{"compound": "As2 Rh1 Si3", "space_group": "P1, triclinic", "system": "Pd-on-Rh substitution (site 2 of 2), 1 out of 6", "method": "r²SCAN-L", "remark": "doubtful: it includes the strain energy of another functional's geometry", "substitutional energy [eV]": 1.00}
{"compound": "Ni2InTaO6", "space_group": "R3", "system": "S substituting for O (site 1 of 2), 1 in 24", "method": "r²SCAN+rVV10", "total spin magnetic moment of the cell [μB]": 0.000, "largest single-site spin moment (m_max) [μB]": 1.650}
{"compound": "Ni4 O8 Sr1", "space_group": "R-3m, rhombohedral", "system": "N-on-Ni substitution (site 1 of 2), 25% N doping", "method": "PBEsol", "c lattice constant [Å]": 17.43, "average bond length at the dopant site (6 nearest neighbors) [Å]": 2.122, "volume change per atom [%]": 4.571}
{"compound": "Bi2 N1 Ti6", "space_group": "P-3m1, trigonal", "method": "PBEsol", "remark": "without LO-TO splitting", "highest Γ-point phonon frequency [cm-1]": 594}